Simulation summary

gas-phase dissociation Ge(hmds) → Ge + hmds, hmds: bis(trimethylsilyl)amido; ωB97M-V//ωB97X-D3(BJ) (remark: not checked against measurements; an atom's spin-orbit lowering may be too small); bond dissociation energy D_0: 3.74 eV
crystalline LaCl₃ (space group P63/m), etch reaction LaCl3(s) + 2 Hhfac(g) → LaCl(hfac)2(g) + 2 HCl(g); rev-vdW-DF2//r²SCAN+rVV10 (remark: only r2SCAN+rVV10 has a lab check's verdict); ΔE_rxn per atom removed (overall reaction): 2.21 eV